We ran PBEsol on InAlSb2 (space group R3m, rhombohedral) and found that its volume is 31.8 Å³ per atom.